the aqueous cleavage of the Si-Ge bond of SiH(GeH3)F-GeH3 (a cluster model of SiGe) by HF (3 further explicit waters, etchant at 1 mol/L, associative path) was studied in ωB97M-V/SMD//B3LYP-D4 (remark: this method missed its lab check), where its Gibbs energy of the first intermediate relative to the separated reactants (adduct, 25 °C) equals 29.0 kJ/mol.